Calculated properties

- the reaction SiH2I* → SiHI* + H* on Si-terminated Mo5Si3(110): RPBE//rev-vdW-DF2 activation barrier from the adsorbed reactant 0.74 eV
- elementary step AlHCl* + * → AlH* + Cl* on Ir(111): RPBE//rev-vdW-DF2 (remark: a bond is so stretched that an adsorbate may be little more than its pieces; the barrier may be far too high, as the path may not begin at the reactant's lowest pose) activation barrier from the adsorbed reactant 1.65 eV
- splitting of adsorbed SiH3Cl into adsorbed SiH2Cl and one hydrogen adatom on the silicon-terminated (210) face of HfSi (axis lengths b < c < a): rev-vdW-DF2 (remark: this method missed its lab check; it probably has a faster way to split) activation barrier from the adsorbed reactant 0.27 eV, energy of the transition state relative to the gas-phase reactant -1.32 eV
- the reaction Ru(C2H4)* → Ru* + C2H4* on Ru(10-11): optB88-vdW//rev-vdW-DF2 (remark: the same calculation in rev-vdW-DF2 missed its lab check; DFT didn't follow the whole path) activation barrier from the adsorbed reactant 0.44 eV
- CH2NH_ads → CHNH_ads + H_ads step on the Ru/Si-terminated surface of CsCl-type RuSi(110): RPBE//rev-vdW-DF2 activation barrier from the adsorbed reactant 0.75 eV, energy of the transition state relative to the gas-phase reactant 0.36 eV
- Ti(CH3CH(CH3)O)(NH)(ad) → Ti(NH)(ad) + CH3CH(CH3)O(ad) on TiN(100) (N/Ti termination): rev-vdW-DF2 (remark: this method missed its lab check) activation barrier from the adsorbed reactant 2.17 eV
- decomposition of adsorbed HCOOH to adsorbed HCO and adsorbed OH on Mo(110) with 8.9 preadsorbed Cl atoms per nm², surface cell area 1.12 nm²: RPBE//rev-vdW-DF2 (remark: the layer rearranges into a higher form than its reference, and a lower one may exist) activation barrier from the adsorbed reactant 2.21 eV, reverse activation barrier from the separately adsorbed products 1.45 eV, energy of the transition state relative to the gas-phase reactant 2.29 eV
- I transfer from adsorbed cyclo[CH(SiI3)CHCHCHCH] to the Si-terminated PtSi(011) surface (indexed with b < a < c) to form adsorbed cyclo[CH(SiI2)CHCHCHCH]: r2SCAN+rVV10//rev-vdW-DF2 (remark: the same calculation in rev-vdW-DF2 missed its lab check) activation barrier from the adsorbed reactant 0.67 eV, energy of the transition state relative to the gas-phase reactant -2.06 eV